Computed values

r²SCAN+rVV10//rev-vdW-DF2 predicts that surface-bound HCHO on silicon-terminated Mo₅Si₃(110) (remark: the same calculation in rev-vdW-DF2 missed its lab check) has an E_ad (negative = bound) of -2.13 eV and a formation energy referenced to gas-phase CH₄, H₂O and H₂ of 0.48 eV.
PBE0-D3(BJ) on r²SCAN+rVV10 geometries gives one He atom in compacted SiO₂ glass (most stable site in a single supercell, center 3.02 Å from the nearest unperturbed host atom, shortest guest–host distance d(He–O) = 3.03 Å) (remark: not checked against measurements; the glass is a bond-switching model) an incorporation energy E_inc (free-gas reference, negative means bound) of -0.05 eV.